| Formula | Case | Functional | Remark | Indium-115 quadrupolar coupling C_Q [MHz] |
|---|---|---|---|---|
| amorphous InGaZnO4 | In atom (bonded to 6 O; 3.52 Å from the defect) at interstitial H (charge -1; as H on metal; nearest metals Ga at 1.7 Å, Zn at 1.7 Å, Zn at 2.8 Å, Ga at 3.1 Å and Zn at 3.2 Å) | HSE06 on r2SCAN geometries | such values missed their lab check, which had only other elements; a learned potential made the glass; usually not the lowest form at this charge | -223 |